* ScO2 (space group C2/m, no. 12), (010) surface plane, film 8.4 angstroms in thickness: GGA-PBEsol CBM depth below vacuum 1.85 eV
* SrGeV2O8 (space group C2/m, no. 12), (100) surface plane, film 12.6 angstroms in thickness: LDA CBM depth below vacuum 5.47 eV
* CdHgTe2 (space group I-42d, no. 122), (110) surface plane, film 6.9 angstroms in thickness: HISS CBM depth below vacuum 3.69 eV
* Sn2O3, Sb substituting for Sn (6-fold site) in a sheet, 1 in 12: HSE (remark: doubtful) CBM depth below vacuum 3.63 eV
* AuI (space group C2/m, no. 12), nanosheet, 1 ML: PBEsol+D3(BJ) CBM depth below vacuum 3.17 eV
* RbNa2NiO2 (space group I4/mmm, no. 139), (100) surface plane, film 9.3 angstroms in thickness: r²SCAN CBM depth below vacuum 1.53 eV
* Bi2OSF2 (space group Pmc21, no. 26), (110) surface plane, film 10.3 angstroms in thickness: GGA-PBEsol CBM depth below vacuum 4.20 eV
* BeZnTe2 (space group Cm, no. 8), (010) surface plane, film 4.1 angstroms in thickness: HSE CBM depth below vacuum 2.61 eV
* YScN2 (space group I41/amd), (001) surface, 13.9 Å film: TASK CBM depth below vacuum 1.91 eV
* GeSc2Te4 (space group I-4m2, no. 119), (100) surface plane, film 5.8 angstroms in thickness: rSCAN CBM depth below vacuum 4.20 eV
* Ga2TeS (space group C2/m, no. 12), nanosheet, 2 layers thick: HISS CBM depth below vacuum 3.83 eV
* Mn3ReO6 (space group P21/c, no. 14), (010) surface plane, film 10.5 angstroms in thickness: TASK (remark: not the ground state; doubtful) CBM depth below vacuum 4.65 eV